Simulation summary

The (211) face of cubic Mo3Mn [Fm-3m, #225] was studied in DFT-r2SCAN, where its surface energy equals 2.79 J/m2.
rhombohedral La2V5Sb3 [R3m, #160] was studied in r2SCAN+rVV10, where its net magnetization equals 0.00 Bohr magnetons per atom.
Mg3Mn2N4 [C2/m] was studied in DFT-HSE06, where its calculated smallest direct band-gap energy E_g,dir equals 2.67 eV and its density ρ equals 4.08 g cm⁻³.
triclinic Be2BNO6 [P1, #1] was studied in a learned potential, on a structure that the potential relaxed and DFT didn't, where its MLIP-relaxed volume (no DFT relaxation) equals 10.56 Å3/atom, its energy of formation ΔE_f from a machine-learned interatomic potential at the geometry optimized with that potential rather than DFT equals -2.031 eV per atom and its energy relative to competing phases from a machine-learning potential, on a geometry optimized with the potential but not with DFT equals -33 meV/atom.
monoclinic SrTa3O4 [C2/m, #12] was studied in DFT-r2SCAN, where its calculated E_g equals 0.00 eV.
Within r2SCAN+U, Mn6CrO7 [C2/m] is found to have a calculated smallest direct band-gap energy E_g,dir of 1.01 eV.
The (100) surface of MnSiO4 [I41md] was studied in DFT-r2SCAN, where its surface energy equals 1.29 J/m2.
Within DFT-r2SCAN, rhombohedral LiScTe2 [R-3m, #166] (remark: the crystal is unstable) is found to have a tellurium release energy referenced to solid Te of 1.91 eV per Te atom.
Within DFT-r2SCAN, rhombohedral Cu6Sn [R-3, #148] is found to have a net magnetization of 0.00 Bohr magnetons per atom.
orthorhombic AgZn5C3 [Pmc2_1, #26] (spin-unpolarized) was studied in DFT-r2SCAN, where its atomic volume equals 13.3 Å3/atom.
Within r2SCAN+U+rVV10, hexagonal Cu5FeGa4Rh2O13 [P-6m2, #187] (remark: the magnetic order is undecided) is found to have a largest local moment of 3.53 μ_B and a volume magnetization μ_0M of 0.00 T.
Within DFT-HSE06, monoclinic Au2SeS4 [P2_1/m, #11] is found to have a calculated smallest direct band-gap energy E_g,dir of 1.49 eV and a calculated energy gap including spin-orbit interaction of 1.15 eV.